First-principles data

Ca2PdPtZn (Imm2), (110) surface, ending in Zn over Ca and, on the other side, ending in Ca over PdPt by r²SCAN -> averaged surface energy E_surf 1.04 J/m², directionally averaged mean tensile surface stress f 1.3 N/m
Co6Ge4Sc(10-11) (P-6m2), outermost layer Co, subsurface 3 Ge and, on the other side, outermost layer Sc, subsurface Co and Ge by r²SCAN -> averaged surface energy E_surf 1.81 J/m², directionally averaged mean tensile surface stress f 1.0 N/m